B1 AlN, biaxial ε$_∥$ = -1%, (110) plane; B1WC; calculated bandgap energy 5.92 eV [experiment: unstrained AlN (wurtzite, P63mc): band gap = 6.2 eV (300 K, direct)]
monoclinic GaIn$_3$P$_2$Sb$_2$ [C2], biaxial ε$_∥$ = +1%, (100) plane; GW (G0W0@r2SCAN); calculated E$_g$^dir 0.717 eV
Zn7S2Se2Te3 [C2/m], on the lattice of Sn7S2Se2Te3; MACE-MPA-0 (machine-learned potential) (remark: without LO-TO splitting); top zone-centre optical mode 334 cm⁻¹
W5Nb3 [P-4m2]; mBEEF (remark: doubtful); mean density of states in a window of roughly ±0.2 eV centred on E$_F$ 0.785 states/eV per atom
rhombohedral Cd$_3$BeS$_2$Se$_2$ [R3m], +1% equibiaxial strain in (10$\bar{1}$0), other strain components zero; DFT-PBEsol; min. optical phonon freq. at Γ (imag. as negative) 31.02 cm⁻¹
hexagonal silver copper aluminum oxide (AgCuAl$_2$O$_4$) [P$\bar{6}$m2], biaxial ε$_∥$ = -2.4%, (0001) plane; PBEsol+D3(BJ); calculated E$_g$^dir 1.901 eV
CuPN2 [I-42d]; DFT-r2SCAN; volume per atom 9.5 Å³/atom
InGa4P2As3 [R3m], +1.2% biaxial strain in the (0001) plane; DFT-HSE06; calculated bandgap energy 1.26 eV